Computed values

r2SCAN+rVV10 gives a Hf atom (in C14H20HfO; bonded to O, H and 7 C, and to Mo of the surface) of reacted Hf(MeCp)2Me(OMe) (rearranged) on Mo(110) (clean surface) (coverage 0.65 per nm²) (remark: other products may be lower) a bond length d(Hf-O) of 1.92 angstrom, a bond length d(Hf-H) of 2.21 angstrom, a Hf-C bond length (min) of 2.29 angstrom, a Hf-C bond length (max) of 2.84 angstrom, a r(Hf_ads–Mo_surf) of 2.91 angstrom and a vertical distance above the highest heavy atom of the adsorbate-free surface of 2.7 angstrom.